DFT results

PBEsol predicts that Ni solutes at the symmetric Σ11 (113)[1-10] tilt boundary in fcc Rh (substitutional (Rh replaced), solute loading 8.35 atoms per nm²) (remark: the functionals differ on the solute's moment) has a m_Ni, magnetic moment of the Ni solute of 0.00 Bohr magnetons.